Computed values

[Pb(C$_{3}$H$_{2}$O$_{4}$)$_{2}$(H$_{2}$O)]²⁻ dissolved in water, seesaw, singlet, ligand bound by 3 carboxyl O; ligand, in any protonation state: malonate | B3LYP-D4/C-PCM with 12 explicit outer waters | mean bond length from Pb to the ligand's carboxyl O: 2.420 Å | mean bond length from Pb to water: 2.679 Å | number of hydrogen bonds donated to the outer waters: 1 | number of hydrogen bonds accepted from the outer waters: 12